First-principles data

formula	system	theory	remark	result
Mn-substituted wurtzite ZnO (16.7% cation-site substitution)	fully relaxed, single Zn<sub>40</sub>Mn<sub>8</sub>O<sub>48</sub> SQS	HSE06 on r2SCAN+rVV10 geometries	this method missed its lab check; a structure has almost no gap, so the k-mesh may be too coarse	theoretical VBM–CBM gap (counting any defect levels) 1.4 eV
polar o-HfO<sub>2</sub> co-doped on the cation sublattice with Sc (9.38%) and P (9.38%)	cell relaxed to zero stress, single Hf<sub>26</sub>Sc<sub>3</sub>P<sub>3</sub>O<sub>64</sub> SQS, all units switched together through Pbcm, oxygen penetrating the cation planes	HSE06 on r2SCAN+rVV10 geometries	-	theoretical VBM–CBM gap (at the transition state) 5.4 eV
hafnium-doped wurtzite AlN (6.25% of the cation sites) with 2.08% compensating cation vacancies	(0001) epitaxial film, +1% biaxial strain, alloy modeled by one Al<sub>44</sub>Hf<sub>3</sub>N<sub>48</sub> SQS, polarization reversal of 48 formula units along the lowest path found without constraints	HSE06 on r2SCAN+rVV10 geometries	-	theoretical VBM–CBM gap (at the transition state) 3.8 eV
antipolar orthorhombic (Pbca) ZrO<sub>2</sub> doped with 6.25 cat.% In, charge-compensated by oxygen vacancies on 1.56% of the O sites	film constrained in plane to the (111) net of the polar phase, biaxially strained by 0%, own lowest-energy orientation, alloy modeled by one Zr<sub>30</sub>In<sub>2</sub>O<sub>63</sub> SQS	HSE06 on r2SCAN+rVV10 geometries	not checked against measurements	theoretical VBM–CBM gap (counting any defect levels) 5.0 eV
bilayer of H-MoSeTe (Se-Mo-Te from the bottom) in AbA CbC stacking	stacking listed bottom to top, anions in uppercase	HSE06 on r2SCAN+rVV10 geometries	not checked against measurements	theoretical VBM–CBM gap 1.1 eV
polar orthorhombic (Pca21) Hf0.5Zr0.5O2 with Ho on 12.5% of the cation sites and compensating vacancies on 3.12% of the O sites	stress-free, one quasi-random Hf14Zr14Ho4O62 cell	HSE06	not checked against measurements; 4f levels left out	theoretical VBM–CBM gap (counting any defect levels) 5.3 eV
B3-type ZnO:Hf with cation-site occupancies of 2.08% Hf and 2.08% compensating vacancies	fully relaxed, single Zn<sub>46</sub>HfO<sub>48</sub> SQS	HSE06 on r2SCAN+rVV10 geometries	this method missed its lab check	theoretical VBM–CBM gap (counting any defect levels) 2.3 eV
Li/P co-substituted wurtzite GaN with cation-site fractions of 8.33% Li and 8.33% P	fully relaxed, one Ga<sub>40</sub>Li<sub>4</sub>P<sub>4</sub>N<sub>48</sub> SQS, lowest unconstrained polarization switching pathway found for 48 f.u.	HSE06 on r2SCAN+rVV10 geometries	-	theoretical VBM–CBM gap (at the transition state) 2.1 eV